Q: What does HSE06 hybrid DFT give for the (110) surface of MgBeSe2 in #122 (thickness t = 4.0 Å)?
A: The E_vac − E_VBM is 6.92 eV.